Simulation summary

NaCuVN2 (P-4m2) | r²SCAN | electronic density of states near the Fermi level (within about 0.2 eV): 0.229 states/eV per atom | near-EF spin polarization: 90.69 % | max. atomic spin moment ms: 1.119 μB
In2NP (P3m1), +0.8% biaxial strain in the (10-10) plane | r²SCAN | electronic density of states near the Fermi level (within about 0.2 eV): 0.100 states/eV per atom | energy difference ΔE with respect to the unstrained lattice: 1.177 meV/atom | mean in-plane stress (negative in compression): 1.230 GPa
1T-TiTe₂ (P-3m1) | r²SCAN+rVV10 | electronic density of states near the Fermi level (within about 0.2 eV): 0.426 states/eV per atom | mean magnitude of the group velocity on the Fermi surface: 3.950 10⁵ m/s
Ba2Bi (I4/mmm) | SCAN | electronic density of states near the Fermi level (within about 0.2 eV): 0.497 states/eV per atom